According to r2SCAN meta-GGA, Rb2Ag(SCN)3 (P21/c) has an electron mass (along c) of 0.74 m_e, an electron mass (along b) of 1.0 m_e and an electron mass (normal to the bc plane) of 1.5 m_e.
At the r2SCAN meta-GGA level, Ca₂Ge₂MgO₇ (P4̄2₁m) shows an electron mass (in the ab plane) of 0.45 m_e and an electron mass (along c) of 0.46 m_e.
According to r2SCAN+rVV10, Ca2TeS (R-3m) has an electron mass (in the ab plane) of 0.39 m_e and an electron mass (along c) of 0.41 m_e.
At the r2SCAN+U level, the gallium vanadium oxide GaV₃O₈ (Cm) shows an electron mass (at 7° from c) of 3.8 m_e, an electron mass (at 7° from the normal to the bc plane) of 5.0 m_e and an electron mass (along b) of 5.8 m_e.
According to r2SCAN meta-GGA, the cesium yttrium cadmium fluoride CsYCdF₆ (Imma) has an electron mass (along a) of 0.56 m_e, an electron mass (along c) of 0.59 m_e and an electron mass (along b) of 0.65 m_e.
At the r2SCAN meta-GGA level, the potassium copper hydride K₃CuH₄ (Pmmn) shows an electron mass (along b) of 0.69 m_e, an electron mass (along c) of 0.71 m_e and an electron mass (along a) of 0.79 m_e.
At the r2SCAN+rVV10 level, Br₂ErH (R3m) shows an electron mass (in the ab plane) of 1.4 m_e and an electron mass (along c) of 0.70 m_e.
According to r2SCAN+rVV10, LiC5H3O2N4·2H2O (P1) has an electron mass (at 24° from a) of 1.3 m_e, an electron mass (at 13° from [110]) of 2.7 m_e and an electron mass (at 2° from the normal to the ab plane) of 31 m_e.
According to r2SCAN meta-GGA, K3SmTb2O6 (C2/m) has an electron mass (at 10° from [101]) of 0.68 m_e and an electron mass (across that direction) of 0.69 m_e.
At the r2SCAN meta-GGA level, Cu₂F₆H₃ (C2/c) shows an electron mass (along b) of 28 m_e and an electron mass (at 6° from c) of 38 m_e.
At the r2SCAN meta-GGA level, bismuth scandate (BiScO₃) (C2/m) shows an electron mass (at 23° from c) of 0.62 m_e, an electron mass (along b) of 1.1 m_e and an electron mass (at 2° from [101]) of 2.0 m_e.
According to r2SCAN+rVV10, the cesium terbium hafnium telluride Cs₂Tb₂HfTe₆ (C2/m) has an electron mass (along b) of 0.31 m_e, an electron mass (at 4° from the normal to the bc plane) of 0.73 m_e and an electron mass (at 4° from c) of 1.6 m_e.
At the r2SCAN+rVV10 level, the rubidium terbium erbium sulfide Rb₃TbEr₂S₆ (C2/m) shows an electron mass (along a) of 0.48 m_e, an electron mass (along b) of 0.48 m_e and an electron mass (normal to the ab plane) of 0.66 m_e.
According to r2SCAN+rVV10, K2UAs2Se6 (P-1) has an electron mass (along b) of 7.2 m_e.
At the r2SCAN+rVV10 level, ScTaS4 (C2/m) shows an electron mass (along b) of 0.15 m_e, an electron mass (at 30° from [101]) of 0.85 m_e and an electron mass (at 13° from [10−1]) of 4.5 m_e.
According to r2SCAN+rVV10, the strontium gallium iodide SrGa₂I₆ (R3) has an electron mass (in the ab plane) of 0.91 m_e.
At the r2SCAN+rVV10 level, Se₄SnTe (C2/m) shows an electron mass (at 2° from the normal to the ab plane) of 0.27 m_e, an electron mass (along b) of 0.49 m_e and an electron mass (at 2° from a) of 0.52 m_e.
At the r2SCAN+U level, the potassium manganese aluminum oxide KMn₃AlO₈ (Cm) shows an electron mass (along b) of 3.9 m_e and an electron mass (along a) of 14 m_e.
According to r2SCAN+rVV10, the lithium actinium plutonium selenide Li₂AcPuSe₄ (P2/m) has an electron mass (along b) of 3.6 m_e.
According to r2SCAN+rVV10, C₂₈H₄₀O₂ (P1̄) has an electron mass (at 2° from a) of 5.1 m_e and an electron mass (at 2° from the normal to the ac plane) of 25 m_e.
At the r2SCAN meta-GGA level, Cs2SeO3 (P-3m1) shows an electron mass (in the ab plane) of 2.7 m_e and an electron mass (along c) of 3.2 m_e.
According to r2SCAN+rVV10, AlAs₃Cl₄S₅ (P2₁/m) has an electron mass (along a) of 1.3 m_e, an electron mass (along b) of 7.6 m_e and an electron mass (normal to the ab plane) of 26 m_e.
According to r2SCAN+rVV10, the potassium holmium scandium telluride K₂HoScTe₄ (P2/m) has an electron mass (along b) of 0.47 m_e, an electron mass (at 9° from the normal to the bc plane) of 0.70 m_e and an electron mass (at 9° from c) of 1.2 m_e.
At the r2SCAN+rVV10 level, C24H36N2O6S2 (P-1) shows an electron mass (at 5° from a) of 23 m_e.